DFT results

We ran HISS on O interstitial near the amorphous HfO2/amorphous InGa3Zn2O8 interface (0.3 Å into amorphous InGa3Zn2O8 from interface 1, bonded to 1 O + 2 Zn at charge +1 and to 2 Hf + 2 Zn at charge -2) (remark: one site in one model; shallow levels aren't counted; includes a wider rearrangement of the stack) and found that its stable charge state at the VBM of amorphous InGa3Zn2O8 is 1 e and its q at EF = E_CBM of amorphous InGa3Zn2O8 is -2 e.